According to PBE, La$_2$FeBiO$_6$ (R-3) (remark: not the ground state) has a lowest Γ-point phonon frequency excluding acoustic modes (imaginary reported as negative) of 81.67 cm⁻¹. At the PBEsol level, ordered CuI$_{0.25}$Cl$_{0.75}$ (P-43m) ((111) in-plane biaxial strain of -3%, no out-of-plane cell relaxation) shows a lowest Γ-point phonon frequency excluding acoustic modes (imaginary reported as negative) of 39.00 cm⁻¹. According to GFN1-xTB (tight binding), a sheet of WSSe (biaxial strain ε$_∥$ = +0.75%) has a lowest Γ-point phonon frequency excluding acoustic modes (imaginary reported as negative) of 211.0 cm⁻¹. According to GFN1-xTB (tight binding), Zr3TaS8 (P2/m) (remark: doubtful: it relaxed to a cell whose proportions differ from the given one's by over 8%) has a lowest Γ-point phonon frequency excluding acoustic modes (imaginary reported as negative) of 32.95 cm⁻¹. According to GFN1-xTB (tight binding), w-BN (P63mc) (+1.5% biaxial strain in the (0001) plane) has a lowest Γ-point phonon frequency excluding acoustic modes (imaginary reported as negative) of 452.6 cm⁻¹. At the PBEsol level, CdSiCS (P3m1) ([0001] axis strained uniaxially by -0.5%) shows a lowest Γ-point phonon frequency excluding acoustic modes (imaginary reported as negative) of 78.83 cm⁻¹. At the r2SCAN level, C15 TiCo$_2$ (Fd-3m) shows a lowest Γ-point phonon frequency excluding acoustic modes (imaginary reported as negative) of 14.70 cm⁻¹. At the PBEsol level, In2NAs (P3m1) (on the lattice of In2NP) shows a lowest Γ-point phonon frequency excluding acoustic modes (imaginary reported as negative) of 34.93 cm⁻¹.